Simulation summary

low-density a-InGaZnO<sub>4</sub> (ρ = 5.24 g/cm³), In atom (bonded to 5 O; 2.56 Å from the defect) at an O vacancy with one H 3.9 Å away (charge -1; as H on metal; the missing O was bonded to 2 In and 1 Ga; the metals nearest to the vacant site are In at 1.6 Å, In at 2.0 Å, In at 2.9 Å, In at 3.5 Å and Ga at 3.5 Å); HSE06 on r2SCAN geometries (remark: such values missed their lab check, which had only other elements; a learned potential made the glass; metals trap two of the electrons, and in HSE06 such forms are almost never as stable as charge +1); C_Q (e²qQ/h) of ¹¹⁵In: 357 MHz
the gas-phase protolysis In(CH3)3 + HN(CH3)2 → In(N(CH3)2)(CH3)2 + CH4; ωB97M-V//ωB97X-D3(BJ); ΔH<sub>r</sub>(T = 298 K): -45.5 kJ/mol; ΔG<sub>r</sub> at 1 bar and 100 °C: -29.0 kJ/mol; ΔG<sub>r</sub> at 1 bar and 200 °C: -24.6 kJ/mol; ΔG<sub>r</sub> at 1 bar and 300 °C: -20.2 kJ/mol; ΔG<sub>r</sub> at 1 bar and 400 °C: -15.7 kJ/mol
aqueous reduction reaction [TeO<sub>2</sub>F<sub>3</sub>(OH)]²⁻ + 2 H⁺ + 2 e⁻ ⟶ [TeOF<sub>3</sub>(OH)]²⁻ + H<sub>2</sub>O; r2SCAN-D4/SMD//B3LYP-D4 with no outer waters (remark: the same calculation in ωB97M-V/SMD missed its lab check; the method's mean absolute error on like measurements is 0.26 V); standard reduction potential vs. SHE: 0.89 V
BN [F-43m], Nb on B's site, in the growth that favours it most, with chemical potentials relative to the elements of -0.86 eV for Nb and -0.84 eV for B; r2SCAN with HSE06 band edges (remark: not converged with the cell's size; an unsure finite-size correction; not checked against measurements); E<sub>form</sub> at the VBM (q = +2): 5.14 eV
aqueous Si-N bond scission in Si(NH<sub>2</sub>)F<sub>2</sub>-N(SiH<sub>3</sub>)<sub>2</sub> (a cluster representing silicon nitride) by H<sub>3</sub>PO<sub>4</sub> in the presence of H<sub>3</sub>O⁺, 3 extra explicit H2O, [preassociated etchant] = 1 M, associative alternative to the lowest-energy path found; LC-ωPBE-D3(BJ)/SMD//B3LYP-D4 (remark: this method missed its lab check; rough, as a constrained structure stands in for a saddle; ωB97M-V's Si-N barriers are far below those from measured etch rates); largest free energy barrier at 25 °C measured from the reactants or any preceding minimum: 42.5 kJ/mol
InMe3 adsorbed on Ge(110), with one H on each top Ge atom, adsorbed as the whole molecule, 0.74 per square nanometre; RPBE-D3//r2SCAN+rVV10 (remark: not checked against measurements); E<sub>ads</sub> (negative for stable adsorption): -0.45 eV
SiH<sub>3</sub>CH<sub>3</sub>(ads) → SiH<sub>2</sub>CH<sub>3</sub>(ads) + H(ads) on Si-terminated PtSi(011), axes b < a < c, at an F precoverage of 7.6 nm⁻², supercell area of 1.58 nm²; RPBE//rev-vdW-DF2 (remark: the surface itself rearranges; the layer rearranges into a lower form than its reference; it may split as it lands; the layer has a lower arrangement that the search missed; the saddle has no imaginary mode on a rigid slab; counts from the reactant's rearranged layer; the top may be too high, as its layer is in a higher form than the reactant's; may include a further rebuilding of the surface; the reactant is unbound in this method, so this means little); forward barrier E<sub>a</sub>,fwd, referenced to the adsorbed reactant: 0.76 eV
non-crystalline In-Zn oxide of metal composition In:Zn = 2:1, O atom (bonded to 3 In and 1 Zn at 1.98 to 2.27 Å), non-defective cell, melt-quench realization 6; r2SCAN with semicore states (remark: such values missed their lab check; a learned potential made the glass); ¹⁷O QCC (C_Q): -3.01 MHz
amorphous indium gallium zinc oxide (In:Ga:Zn = 2:3:1 in atomic ratio) with interstitial oxygen, site hosting a peroxide anion at net defect charge 0, cation–O distances 1.97 Å (Ga), 2.33 and 2.57 Å (both In) for one atom, 2.28 and 2.43 Å (both In) for the other; r²SCAN (remark: a learned potential made the glass; not checked against measurements, and a related check on crystals missed; one site in one model); ε(0/2-) − E<sub>v</sub>: 0.69 eV
AlH(CH<sub>3</sub>)<sub>2</sub>* on Al<sub>3</sub>Ta(110) (Al-terminated) with 17.2 F per nm² pre-adsorbed, supercell area of 1.4 nm²; optB88-vdW//rev-vdW-DF2 (remark: the same calculation in rev-vdW-DF2 missed its lab check on clean surfaces; the surface itself rearranges; an adsorbed state may be short-lived; it may split as it lands; the layer has a lower arrangement that the search missed; may include a further rebuilding of the surface; the layer is metastable; it binds differently on the clean surface); adsorption energy relative to that on the clean surface (positive = destabilized): 1.22 eV
amorphous In-Ga-Zn oxide (In:Ga:Zn = 2:1:2), O atom (bonded to 2 In and 1 Zn at 1.95 to 2.13 Å), defect-free, quenched sample 7; LAK on r2SCAN geometries (remark: such values missed their lab check; a learned potential made the glass); ¹⁷O QCC (C_Q): 3.11 MHz
gas-phase ligand exchange PtH(MeCp)(CH3)2 + SiH4 → PtH2(MeCp)(CH3) + SiH3CH3; PBE0-D3(BJ)//ωB97X-D3(BJ) (remark: not checked against measurements); ΔH<sub>r</sub>(T = 298 K): -62.9 kJ/mol
amorphous In-Ga-Zn oxide (In:Ga:Zn = 1:2:1), Ga atom (with a share of the trapped electrons; neighbours O at 1.84, 1.85 and 2.04 Å; nearest metal In at 2.71 Å; 2.52 Å from the defect) at interstitial H (charge -1; as a hydroxyl; nearest metals Ga at 2.4 Å, Ga at 2.5 Å, In at 3.1 Å, Ga at 3.3 Å and Ga at 3.3 Å); LAK ΔSCF on r2SCAN geometries (remark: not checked against measurements; a learned potential made the glass; metals trap two of the electrons, and in HSE06 such forms are almost never as stable as charge +1; includes a lasting rearrangement of the glass; without the cell's charged background, about 0.2 eV higher per unit of positive charge); gallium 2p core-level binding energy minus its mean value in the film without defects: -0.50 eV
reaction Ni(tmeda)Cl2* → Ni(tmeda)Cl* + Cl* on Al/Ni-terminated NiAl(110) precovered with 7.3 CH3 per nm², 1.64 nm² cell, tmeda: tetramethylethylenediamine; harmonic transition-state theory on rev-vdW-DF2 (remark: this method missed its lab check on clean surfaces' barriers; only an estimate, as no saddle converged; may be too fast, as any rise to the separated fragments isn't counted); log10 of the forward rate constant in s⁻¹ at 200 °C: 6.3; log10 of the forward rate constant in s⁻¹ at 300 °C: 7.4; log10 of the forward rate constant in s⁻¹ at 400 °C: 8.2
diamond-cubic Ge (Fd-3m) with 3.12% of its atoms replaced by Zn (1.4×10²¹ cm⁻³), ordered neutral dopants, r2SCAN lattice parameters of the pristine host, site symmetry -43m; r²SCAN (remark: not checked against measurements); mean bond distance between the zinc atom and its first neighbours: 2.413 Å; distance of Zn from the ideal lattice position: 0.00 Å; mean undoped-host bond length at the substitution site: 2.458 Å
reaction NH<sub>3</sub>* + O* → NH<sub>2</sub>* + OH* on Sc/Si-terminated ScSi(010) (axes c < a < b); harmonic transition-state theory on RPBE//rev-vdW-DF2 (remark: a lower minimum lies just before the saddle); log10(k<sub>f</sub>/s⁻¹) at 200 °C, per site at unit coverages: 8.2; log10(k<sub>f</sub>/s⁻¹) at 300 °C, per site at unit coverages: 8.8; log10(k<sub>f</sub>/s⁻¹) at 400 °C, per site at unit coverages: 9.2